We ran PBEsol on r²SCAN geometries on a silicon-on-niobium substitution in cubic NbC in Fm-3m, no. 225 (remark: not checked against measurements; the ideal crystal is unstable in this method) and found that its solution energy of Si relative to bulk Si and bulk Nb is 3.17 eV.

We ran r²SCAN+rVV10 on r²SCAN geometries on amorphous GeSe with one added Ir atom (charge state 0, ground-state site in each structural model, averaged over models) (remark: not checked against measurements; a learned potential made the glass; charge or spin leaves the guest in some cells; an electronic state is unsure) and found that its E_sol (ref. bulk Ir) is -0.63 eV and its E_sol vs. isolated Ir atom is -8.20 eV.

When an osmium-on-hafnium substitution in cubic HfN in Fm-3m, no. 225 is calculated with r2SCAN (remark: not checked against measurements), the solution energy of Os relative to bulk Os and bulk Hf is 5.43 eV.

We ran r2SCAN on interstitial Re in TaN in P-62m (remark: not checked against measurements; may not be converged with the cell's size) and found that its dissolution energy of Re, referenced to bulk Re is 9.41 eV.

When a cadmium-on-silicon substitution in orthorhombic NiSi in Pnma, no. 62 is calculated with RPBE on r²SCAN geometries (remark: not checked against measurements), the solution energy of Cd relative to bulk Cd and bulk Si is 1.52 eV.

When B at a vacancy trap on the Mo sublattice of orthorhombic Mo2C in Pbcn, no. 60 (B coordination: 1 C + 4 Mo, vacancy E_f included, reference states: α-B (rhombohedral) and pure Mo) is calculated with RPBE on rescaled r²SCAN geometries (remark: not checked against measurements), the heat of solution without zero-point correction is 2.32 eV.

When an iron-on-nitrogen substitution in tetragonal W2N in I41/amd, no. 141 is calculated with optB86b-vdW on r²SCAN geometries (remark: not checked against measurements; the host's order may not be its lowest), the Fe impurity formation energy, referenced to bulk Fe and N2 is 4.43 eV.

We ran r2SCAN on S trapped at a vacancy of Al in Ni2Al3 in P-3m1 (the lowest of the inequivalent Al sites, S next to 5 Ni and 6 Al, including the vacancy's formation, S taken from H2S with release of H2, removed Al referred to the pure element) (remark: not checked against measurements) and found that its heat of solution without zero-point correction is 1.80 eV and its ZPE-corrected solution energy is 1.69 eV.

When interstitial He in Ta in Im-3m (most stable site, He next to 4 Ta, He taken from He gas) is calculated with RPBE on rescaled r²SCAN geometries (remark: not checked against measurements), the heat of solution without zero-point correction is 3.64 eV and the solution energy including r2SCAN zero-point energy is 3.73 eV.

We ran optB86b-vdW on r²SCAN geometries on a hafnium-on-aluminum substitution in hexagonal AlTi2N in P63/mmc, no. 194 (remark: not checked against measurements) and found that its solution energy of Hf relative to bulk Hf and bulk Al is 1.22 eV.

We ran PBE0-D3(BJ) on r²SCAN+rVV10 geometries on one triplet O2 molecule in MgSiO3 with an amorphous structure (lowest-energy interstitial site of one cell, centre 2.44 Å from the nearest pristine host atom, shortest contact with the host O···Mg 2.62 Å) (remark: not checked against measurements; a learned potential made the glass; bonds of the glass change; the search can miss sites where the gas takes an electron or reacts) and found that its energy of solution from the gas phase (negative if energetically favourable) is 0.08 eV.

We ran r2SCAN on amorphous TiSi with one added Ta atom (starting positions at the largest voids, after relaxation, mean over sites) (remark: not checked against measurements; a learned potential made the glass) and found that its E_sol (ref. bulk Ta) is -0.15 eV.

When interstitial Nb in ZrN in Fm-3m is calculated with PBEsol on r²SCAN geometries (remark: not checked against measurements), the dissolution energy of Nb, referenced to bulk Nb is 10.26 eV.

We ran r2SCAN on amorphous Ni50Ta50 with one added Nb atom (starting positions at the largest voids, after relaxation, mean over sites) (remark: not checked against measurements; a learned potential made the glass) and found that its E_sol (ref. bulk Nb) is 0.61 eV.

When Ag on Ru's site in RuTi in Pm-3m is calculated with optB86b-vdW on r²SCAN geometries (remark: not checked against measurements), the solution energy of Ag relative to bulk Ag and bulk Ru is 2.38 eV.

When interstitial Br in Cu in Fm-3m (most stable site, Br taken from HBr with release of H2) is calculated with r²SCAN+rVV10 on rescaled r²SCAN geometries (remark: not checked against measurements; the small cell strains the interstitial, raising its energy), the heat of solution without zero-point correction is 6.12 eV and the solution energy including r2SCAN zero-point energy is 6.13 eV.

We ran r2SCAN on a ruthenium-on-nitrogen substitution in tetragonal Ta4N5 in I4/m, no. 87 (lowest-energy inequivalent site, rich limits bounded by the elemental phases or spontaneous vacancy formation, competing compounds not considered) (remark: not checked against measurements) and found that its solution energy of Ru under Ta-rich conditions, relative to bulk Ru is 1.80 eV and its solution energy of Ru under N-rich conditions, relative to bulk Ru is 3.37 eV.

When interstitial Cl in Ti2AlC in P63/mmc (most stable site, Cl next to 2 Ti and 3 Al, Cl taken from HCl with release of H2) is calculated with PBEsol on rescaled r²SCAN geometries (remark: not checked against measurements), the heat of solution without zero-point correction is 1.52 eV and the solution energy including r2SCAN zero-point energy is 1.52 eV.

When Mn on B's site in TaB2 in P6/mmm is calculated with r2SCAN (remark: not checked against measurements; the ideal crystal is unstable in this method), the solution energy of Mn relative to bulk Mn and bulk B is 1.52 eV.

When a lanthanum-on-aluminum substitution in cubic AlNi in Pm-3m, no. 221 (chemical-potential range limited by precipitation of the pure elements or by vacancies forming spontaneously, without other compounds as competing phases) is calculated with RPBE on r²SCAN geometries (remark: not checked against measurements), the solution energy of La under Ni-rich conditions, relative to bulk La is 2.29 eV and the solution energy of La under Al-rich conditions, relative to bulk La is 3.33 eV.

We ran r2SCAN on a vanadium-on-titanium substitution in tetragonal Al3Ti in I4/mmm, no. 139 (remark: not checked against measurements) and found that its solution energy of V relative to bulk V and bulk Ti is 0.48 eV.

When a helium interstitial in cubic Mo3Si in Pm-3n, no. 223 (preferred site, He(g) reference state) is calculated with PBEsol on rescaled r²SCAN geometries (remark: not checked against measurements), the heat of solution without zero-point correction is 5.38 eV and the solution energy including r2SCAN zero-point energy is 5.48 eV.

We ran PBEsol on r²SCAN geometries on an interstitial W in phosphosilicate glass, one P to every eight Si (charge q = +2, E_F − E_VBM = E_g/2, mean of the per-cell minimum-energy sites) (remark: not checked against measurements; the glass is a bond-switching model) and found that its E_sol (ref. bulk W) is 5.63 eV and its E_sol vs. isolated W atom is -3.51 eV.

When Re on V's site in VN in P-6m2 (rich limits set by the pure elements or spontaneous vacancies, ignoring other compounds) is calculated with PBEsol on r²SCAN geometries (remark: not checked against measurements), the solution energy of Re under V-rich conditions, relative to bulk Re is 2.06 eV and the solution energy of Re under N-rich conditions, relative to bulk Re is -0.69 eV.

When Bi on Au's site in AuAl2 in Fm-3m (rich limits set by the pure elements or spontaneous vacancies, ignoring other compounds) is calculated with RPBE on r²SCAN geometries (remark: not checked against measurements), the solution energy of Bi under Au-rich conditions, relative to bulk Bi is 2.86 eV and the solution energy of Bi under Al-rich conditions, relative to bulk Bi is 1.61 eV.

When B at a vacancy trap site in cubic Nb in Im-3m, no. 229 (B–Nb coordination number 11, vacancy formation term included, B chemical potential of α-rhombohedral boron) is calculated with r2SCAN (remark: not checked against measurements), the heat of solution without zero-point correction is 1.41 eV.

We ran RPBE on r²SCAN geometries on a scandium-on-niobium substitution in hexagonal NbSi2 in P6222, no. 180 (chemical-potential range limited by precipitation of the pure elements or by vacancies forming spontaneously, without other compounds as competing phases) (remark: not checked against measurements) and found that its solution energy of Sc under Nb-rich conditions, relative to bulk Sc is 0.53 eV and its solution energy of Sc under Si-rich conditions, relative to bulk Sc is -1.05 eV.

When P trapped at a vacancy of Si in RhSi in Pnma (P next to 6 Rh and 2 Si, including the vacancy's formation, P taken from PH3 with release of H2, removed Si referred to the pure element) is calculated with r2SCAN (remark: not checked against measurements), the heat of solution without zero-point correction is 0.19 eV and the ZPE-corrected solution energy is 0.01 eV.

When a hafnium-on-palladium substitution in hexagonal Pd2Si in P-62m, no. 189 (lowest-energy inequivalent site, rich limits bounded by the elemental phases or spontaneous vacancy formation, competing compounds not considered) is calculated with optB86b-vdW on r²SCAN geometries (remark: not checked against measurements; the whole cell distorts, so it may depend on the cell's size), the solution energy of Hf under Pd-rich conditions, relative to bulk Hf is -0.15 eV and the solution energy of Hf under Si-rich conditions, relative to bulk Hf is -1.16 eV.

We ran r2SCAN on a potassium-on-silicon substitution in tetragonal WSi2 in I4/mmm, no. 139 (remark: not checked against measurements; may not be converged with the cell's size) and found that its solution energy of K relative to bulk K and bulk Si is 7.05 eV.

When Cr on Si's site in Ti3SiC2 in P63/mmc is calculated with RPBE on r²SCAN geometries (remark: not checked against measurements), the solution energy of Cr relative to bulk Cr and bulk Si is 1.90 eV.

We ran RPBE on rescaled r²SCAN geometries on Cl at a vacancy trap on the Ti sublattice of hexagonal TiB2 in P6/mmm, no. 191 (Cl coordinated by 6 B and 2 Ti, vacancy formation energy included, Cl from HCl releasing H2, removed Ti referenced to elemental Ti) (remark: not checked against measurements) and found that its heat of solution without zero-point correction is 11.14 eV and its solution energy including r2SCAN zero-point energy is 11.15 eV.